## 5-layer stack of InSe in AbbA CaaC AbbA BccB CaaC stacking, sites labeled bottom to top, uppercase for anions and lowercase for cations
optB86b-vdW results
remark: not checked against measurements
lattice constant (fixed at the lone layer's): 4.022 Å
electrostatic potential step (vacuum above minus below): -11.6 mV
out-of-plane 2D polarization (positive upward): -0.103 pC/m

## hydroxylated α-Al2O3(0001), with 15.3 bridging OH per nm², N atom (in C4H13AlN; bonded to 3 C and Al) of the adsorbed product of the step O-H* + AlH3(NEtMe2) → O-AlH2(NEtMe2)* + H2, coverage 0.73 per nm²
HSE06 ΔSCF on r2SCAN+rVV10 geometries results
remark: not checked against measurements; the product may have lower forms
core-level N 1s binding-energy shift (relative to N bonded to 3 C and Al in gaseous AlH3(NEtMe2)): -1.90 eV

## amorphous indium gallium oxide with an atomic In:Ga ratio of 1:5, O atom (bonded to 2 In and 2 Ga; 3.32 Å from the defect) at an O vacancy holding one H (charge -1; as H on metal; the missing O was bonded to 1 In and 2 Ga; nearest metals Ga at 1.6 Å, In at 1.7 Å, Ga at 2.2 Å, Ga at 3.3 Å and In at 3.4 Å)
DFT-r2SCAN results
remark: such values missed their lab check; a learned potential made the glass; metals trap two of the electrons, and in HSE06 such forms are almost never as stable as charge +1; includes a lasting rearrangement of the glass
quadrupole coupling C_Q of ¹⁷O: 2.48 MHz
field-gradient asymmetry η: 0.30

## monoclinic hafnium oxide, O self-interstitial paired with H in an interstitial position, net magnetization 1 μB (q = +2), 0 μB (q = +1), metastable geometry for q = +1
DD-r2SCAN results
remark: the pair isn't bound at some charges; one vibration describes it poorly; one charge is only metastable; such values missed their lab check
effective phonon energy (charge +2, along the +2/+1 configuration coordinate): 25 meV
Huang Rhys factor (charge +1, from the geometry of charge +2): 52
effective phonon energy (charge +1, along the +2/+1 configuration coordinate): 30 meV
emission width at 0 K (electron capture at charge +2): 0.40 eV

## SiO<sub>2</sub> (amorphous, F coverage 4.1 nm⁻²), etch step (*O)2SiF2 + NF3(g) → (*O)SiF3 + *ONF2 (NF3 breaking the Si-O back bond), Si site with initial bond lengths Si-F 1.56, 1.58 Å and Si-O 1.60, 1.61 Å, breaking the 1.61 Å bond, 1.45 nm² cell
r2SCAN+rVV10 results
remark: one patch of a glass that a learned potential made; one site of one small amorphous model; the surface is metastable, as it has a lower form
change in the cell's outward dipole (at the transition state, from the surface before the step): 0.45 e Å
change in the cell's outward dipole (with the products adsorbed, from the surface before the step): -0.13 e Å

## disilicon dinitride oxide (Cmc2<sub>1</sub>), N vacancy paired with substitutional C on the N site, charge +2, atom: Si with 1 O at 1.60 Å, 1 N at 1.68 Å and 1 C at 1.70 Å, 1.7 Å from the defect
r2SCAN ΔSCF results
remark: such values missed their lab check; the frozen core may make Si's shifts 10 to 20% too large
core-level Si 2p binding-energy shift (relative to the perfect crystal): 0.56 eV
initial-state part of the Si 2p shift (relative to the perfect crystal): 0.98 eV
final-state (screening) part of the Si 2p shift (relative to the perfect crystal): -0.42 eV

## clean Mo(110), N atom (bonded to 2 C and W) of intact adsorbed W(NtBu)2(NMe2)2, adsorbate coverage of 0.65 per nm²
RPBE ΔSCF on r2SCAN+rVV10 geometries results
remark: not checked against measurements; partly dissociated, with a bond stretched by over 18%; at best metastable, as a reacted form is lower
core-level N 1s binding-energy shift (relative to N bonded to 2 C and W in gaseous W(NtBu)2(NMe2)2, after adding the adsorbate-free surface's work function): -0.69 eV

## Ir(hfac)(CO)<sub>2</sub> + CH<sub>4</sub> → IrH(hfac)(CH<sub>3</sub>)(CO)<sub>2</sub> (gas phase, oxidative addition), hfac: hexafluoroacetylacetonate
transition-state theory with Eckart tunneling on ωB97M-V//ωB97X-D3(BJ) results
remark: this method missed its lab check on rates; may be far slower at low pressure
log10 of the reaction probability per collision (100 °C, high-pressure limit): -23.5
log10 of the reaction probability per collision (200 °C, high-pressure limit): -19.2
log10 of the reaction probability per collision (300 °C, high-pressure limit): -16.4
log10 of the reaction probability per collision (400 °C, high-pressure limit): -14.4